MgNa₂SiSe₄ [I4̄2m, #121] | mBEEF | electron effective mass: 0.30 m_0
AsNO [I2₁2₁2₁, #24] | DD-r²SCANH | computed energy gap: 5.24 eV
In₃GaPSb₃ [Pm, #6] | r2SCAN meta-GGA | average distance from the P site to its 4 nearest neighbors: 2.562 Å
ScBiRu₂O₆ [C2/m, #12] | mBEEF | density of states within about 0.2 eV of the Fermi energy: 0.548 states/eV per atom
Ta3MgN [Cmcm] | DFT (PBEsol) (remark: without LO-TO splitting) | highest optical phonon frequency at Γ: 704 cm-1
Ge₂Hg₂S₃Te [Cm, #8] | PET-MAD-S 1.6 (machine-learned potential) | E_form: -0.15 eV/atom
Te3As4 [R-3m], -1.2% biaxial strain in the (0001) plane | DFT-LDA | density of states within about 0.2 eV of the Fermi energy: 0.115 states/eV per atom
C5H4Br2OS2 [C2/c], at 1 GPa | rVV10 (remark: without LO-TO splitting) | highest optical phonon frequency at Γ: 3122 cm-1
Au₃NO₃Se [R3c, #161] | r2SCAN meta-GGA (remark: without LO-TO splitting) | highest optical phonon frequency at Γ: 796 cm-1
MoAgCl₆ [R3̄, #148], uniaxial strain ∥ [11̄00]: +1% | DFT (PBEsol) | density of states within about 0.2 eV of the Fermi energy: 0.562 states/eV per atom | spin polarization near E_F: 97.06 % | largest atomic spin magnetic moment: 0.742 Bohr magnetons | strain energy E_s: 0.216 meV atom⁻¹ | σ (uniaxial, tension positive): 0.274 GPa
β-Mn-type Mo₃Al₂C, +3% equibiaxial strain in (110) | DFT (PBEsol) | mean atomic volume: 13.7 Å3/atom
RhNiAl₂ [Fm3̄m, #225] | PBEsol+DMFT | maximum long-time d-shell magnetic moment in the paramagnetic phase: 0.099 Bohr magnetons | maximum short-time (τ = 0) d-shell moment: 1.087 Bohr magnetons | mass enhancement factor: 1.184
SOCl₂ [P2₁/c, #14], under an applied pressure of 1 GPa | r²SCAN+D3(BJ) (remark: doubtful) | hole effective mass (harmonic mean over directions): 3.679 m_0
MgGeAs₂ [I4̄2d, #122] | HSE06 hybrid DFT | computed minimum direct energy gap: 1.541 eV | hole effective mass (harmonic mean over directions): 0.204 m_0
InTe₂ [P3̄m1, #164], (101̄0) plane strained biaxially by +1%, remaining dimensions unchanged | HSEsol | computed energy gap: 0.00 eV
C₃H₉ISn [P2₁/m, #11] | HSE06+D3(BJ) | computed minimum direct energy gap: 5.148 eV
RuNi₈ [I4/mmm, #139] | MACE-MPA-0 (machine-learned potential) | elastic modulus C44: 133.8 GPa | ν_H: 0.303 | v_L (polycrystal): 6.099 km/s | polycrystalline transverse sound velocity: 3.245 km/s | elastic Debye temperature θ_D: 480.7 K
Cs₂KAsF₆ [Fm3̄m, #225] | r2SCAN meta-GGA | G_Hill: 17.84 GPa | VRH-averaged elastic modulus E: 46.30 GPa | elastic modulus C11: 75.63 GPa | elastic modulus C12: 19.31 GPa | elastic modulus C44: 13.04 GPa
FeCu12In3 [P4/mmm] | DFT (PBEsol) | mean atomic volume: 13.1 Å3/atom
HfRh₅ [Cmmm, #65], +1.5% equibiaxial strain in (100) | r2SCAN meta-GGA | mean atomic volume: 14.8 Å3/atom
BaAgNaSe₂ [Cmme, #67] | r2SCAN meta-GGA | elastic Debye temperature θ_D: 188.0 K
KNaSe [P4/nmm, #129] | DFT (PBEsol) | G_Hill: 12.31 GPa | VRH-averaged elastic modulus E: 31.16 GPa | elastic modulus C11: 41.81 GPa | elastic modulus C12: 6.37 GPa | elastic modulus C13: 16.48 GPa
Nb₂MoAl [P4/mmm, #123] | HSE06 hybrid DFT | computed energy gap: 0.00 eV
MgLu₂B₆ [P6/mmm, #191], P6/mmm ordered phase, 33% dissimilar pairs | DFT (PBEsol) | density of states within about 0.4 eV of the Fermi energy: 0.219 states/eV per atom | relative energy vs. the P6/mmm ordering with 67% heteroatomic pairs: 8.243 meV atom⁻¹
Y₆Te₂S [C2/m, #12] | r2SCAN meta-GGA (remark: doubtful: the cell's symmetry or starting geometry may have kept it from a lower structure) | density of states within about 0.2 eV of the Fermi energy: 1.116 states/eV per atom
NbV₂P [Cmcm, #63], (001) plane strained biaxially by -3%, remaining dimensions unchanged | optPBE-vdW | density of states within about 0.2 eV of the Fermi energy: 0.572 states/eV per atom
LaYSbP [R3m] | HSE06 hybrid DFT | mean atomic volume: 28.4 Å3/atom
CrNi₂S₄ [P1̄, #2] | DFT (PBEsol) (remark: not the ground state) | mean atomic volume: 14.2 Å3/atom
InGa3Al2N6 [C222], -1% biaxial strain in the (001) plane | DFT (PBEsol) (remark: without LO-TO splitting) | highest optical phonon frequency at Γ: 715 cm-1
CSi₃ [P4̄m2, #115] | DFT (PBEsol) | bulk modulus K: 128 GPa
Mg₆MnO₈ [Fm3̄m, #225], uniaxial strain ∥ [001]: +0.5% | r2SCAN meta-GGA | largest atomic spin magnetic moment: 2.662 Bohr magnetons
KNbS₃ [Amm2, #38], uniaxial strain ∥ [001]: -1.2% | r2SCAN meta-GGA (remark: doubtful: it relaxed to a cell whose proportions differ from the given one's by over 8%) | strain energy E_s: 0.280 meV atom⁻¹ | σ (uniaxial, tension positive): -0.144 GPa